Simulation summary

Task: estimate the r2SCAN ΔSCF on r2SCAN+rVV10 geometries result for a surface O atom (bonded to H and Si, and to Al of the adsorbate; donating an H bond to O; 0.1 Å below the adsorbate-free surface's top heavy atom) beside intact adsorbed AlMeCl2 on (101) surface of α-cristobalite SiO2 with a single-silanol density of 4.9 nm⁻² (coverage 0.61 per nm²) (remark: its lab check passed, but had no case like this).
Answer: binding energy E_b of the oxygen 1s level with respect to the vacuum level of the surface without adsorbates (calibrated to one measured line) 539.86 eV, binding energy offset of the oxygen 1s photoemission peak from the substrate's own peak 1.89 eV, initial-state contribution to the O 1s core-level shift relative to the substrate peak 1.68 eV and final-state contribution to the O 1s core-level shift relative to the substrate peak 0.21 eV